Computed values

Within LAK on r²SCAN geometries, a Zn atom (bonded to 4 O at 1.96 to 2.07 Å) in amorphous In-Zn oxide (In:Zn = 1:3) (defect-free, quenched sample 4) (remark: such values missed their lab check; a learned potential made the glass) is found to have a quadrupole coupling C_Q of ⁶⁷Zn of 34.4 MHz. Within r2SCAN meta-GGA, a Zn atom (bonded to 4 O at 1.93 to 2.00 Å) in a-InGaZnO (In:Ga:Zn = 1:1:4) (defect-free quenched configuration #2) (remark: such values missed their lab check; a learned potential made the glass) is found to have a quadrupole coupling C_Q of ⁶⁷Zn of -6.8 MHz and a field-gradient asymmetry η of 0.88. Within r2SCAN meta-GGA, a Zn atom (bonded to 4 O; 3.97 Å from the defect) at interstitial H (charge +1; as a hydroxyl; nearest metals Zn at 2.4 Å, Zn at 2.4 Å, In at 2.7 Å, In at 2.8 Å and In at 2.8 Å) in a-InGaZnO (In:Ga:Zn = 2:1:3) (remark: such values missed their lab check; a learned potential made the glass) is found to have a quadrupole coupling C_Q of ⁶⁷Zn of -12.2 MHz and a field-gradient asymmetry η of 0.88. Within LAK on r²SCAN geometries, a Zn atom (bonded to 5 O; to 4 O without the defect; 2.32 Å from the defect) at interstitial H (charge +1; as a hydroxyl; nearest metals Zn at 2.3 Å, Zn at 2.3 Å, Zn at 2.5 Å, In at 2.6 Å and Ga at 2.9 Å) in InGaZnO4 (amorphous) (remark: such values missed their lab check; a learned potential made the glass) is found to have a quadrupole coupling C_Q of ⁶⁷Zn of -18.1 MHz. Within HSE06 on r²SCAN geometries, a Zn atom (bonded to 4 O; 3.52 Å from the defect) at an O vacancy (charge 0; the missing O was bonded to 3 Ga; nearest metals Ga at 1.4 Å, Ga at 1.5 Å, Ga at 2.1 Å, Ga at 3.2 Å and Ga at 3.3 Å) in amorphous Ga-Zn-O with Ga:Zn = 5:1 (remark: such values missed their lab check; a learned potential made the glass; the sign means little, as η is near 1) is found to have a quadrupole coupling C_Q of ⁶⁷Zn of 21.2 MHz. Within LAK on r²SCAN geometries, a Zn atom (bonded to 4 O; 3.69 Å from the defect) at interstitial H (charge -1; as H on metal; nearest metals In at 1.7 Å, Zn at 2.3 Å, Ga at 3.0 Å, In at 3.4 Å and In at 3.4 Å) in a-InGaZnO (In:Ga:Zn = 2:1:1) (remark: such values missed their lab check; a learned potential made the glass; usually not the lowest form at this charge) is found to have a quadrupole coupling C_Q of ⁶⁷Zn of -24.0 MHz. A Zn atom (bonded to 3 O; 3.78 Å from the defect) at an O vacancy holding two H (charge +2; as one H on metal and a hydroxyl; the missing O was bonded to 4 Zn; nearest metals Zn at 2.1 Å, Zn at 2.2 Å, Zn at 2.3 Å, Zn at 2.8 Å and Zn at 3.7 Å) in amorphous Ga-Zn-O with Ga:Zn = 1:5 was studied in HSE06 on r²SCAN geometries (remark: such values missed their lab check; a learned potential made the glass), where its quadrupole coupling C_Q of ⁶⁷Zn equals 52.7 MHz. A Zn atom (bonded to 4 O at 1.96 to 2.00 Å) (the 3rd highest in coupling of 3 such) in amorphous In-Zn-O with In:Zn = 1:2 (defect-free quenched configuration #1) was studied in r2SCAN meta-GGA (remark: such values missed their lab check; a learned potential made the glass), where its quadrupole coupling C_Q of ⁶⁷Zn equals 7.5 MHz and its field-gradient asymmetry η equals 0.66.